First-principles data

Calculations on BaLaTe4 in Pmma, orthorhombic with r2SCAN yield a ρ_calc of 6.28 g/cm³, a decomposition energy (negative if stable) of 66 meV per atom, an atomisation energy per atom of 3.97 eV atom⁻¹ and a density of states at the Fermi energy of 0.40 per eV per atom.
Calculations on La8Ga24Al4C in C2/m (no spin) with r2SCAN yield a ρ_calc of 6.45 g/cm³, an atomisation energy per atom of 3.79 eV atom⁻¹ and a density of states at the Fermi energy of 0.288 per eV per atom.
Calculations on TbNi4Cd in F-43m, cubic with r2SCAN yield a ρ_calc of 9.94 g/cm³, a decomposition energy (negative if stable) of -38 meV per atom and a density of states at the Fermi energy of 0.49 per eV per atom.
With rev-vdW-DF2, we obtain for chalcopyrite BeSnAs2 a ρ_calc of 5.15 g/cm³ and a decomposition energy (negative if stable) of -53 meV per atom.
With r2SCAN, we obtain for SrNiAl2 in Cmcm, orthorhombic a ρ_calc of 3.99 g/cm³, a decomposition energy (negative if stable) of 23 meV per atom, an atomisation energy per atom of 3.85 eV atom⁻¹ and a density of states at the Fermi energy of 0.49 per eV per atom.
Calculations on Hf4CuGe4 in Pnma, orthorhombic with r2SCAN yield a ρ_calc of 11.19 g/cm³, a decomposition energy (negative if stable) of 63 meV per atom, an atomisation energy per atom of 5.57 eV atom⁻¹ and a density of states at the Fermi energy of 0.44 per eV per atom.
Calculations on α-cadmium orthotellurate with r2SCAN yield a ρ_calc of 7.42 g/cm³, a decomposition energy (negative if stable) of 10 meV per atom and an atomisation energy per atom of 3.56 eV atom⁻¹.
With r2SCAN, we obtain for ordered Mg0.5Zn0.5O in Pnma, orthorhombic a ρ_calc of 4.90 g/cm³, a decomposition energy (negative if stable) of 216 meV per atom and an atomisation energy per atom of 4.30 eV atom⁻¹.
Calculations on TiAlSi in Cmcm, orthorhombic (treated as non-magnetic) with r2SCAN yield a ρ_calc of 3.83 g/cm³, an atomisation energy per atom of 4.82 eV atom⁻¹ and a density of states at the Fermi energy of 0.366 per eV per atom.
With r2SCAN, we obtain for La2NiIr2 in Cmce a ρ_calc of 11.46 g/cm³, a decomposition energy (negative if stable) of 17 meV per atom, an atomisation energy per atom of 6.00 eV atom⁻¹ and a density of states at the Fermi energy of 0.54 per eV per atom.
With r2SCAN, we obtain for SrLa2Ta2N6 in I4/mmm, tetragonal a ρ_calc of 7.95 g/cm³, a decomposition energy (negative if stable) of -9 meV per atom and an atomisation energy per atom of 6.46 eV atom⁻¹.
With r2SCAN, we obtain for V5GaC2 in Immm, orthorhombic a ρ_calc of 6.39 g/cm³, a decomposition energy (negative if stable) of 48 meV per atom, an atomisation energy per atom of 5.66 eV atom⁻¹ and a density of states at the Fermi energy of 0.39 per eV per atom.